Compound, Case, Theory, Remark, Relative enthalpy at 298 K (vs. separated reactants) [kJ mol⁻¹]
reactant complex of the gas-phase reaction Si(OCH3)3(CH2CH2CH3) + Si(O)(OSiH3)2 → Si(OCH3)(OSiH3)2(OSi(OCH3)2(CH2CH2CH3)), "singlet; second reactant: a molecular model of a silanone, which is an Si=O; surface modeled: silica", PW6B95-D3(BJ)//ωB97X-D3(BJ), not checked against measurements, -142.0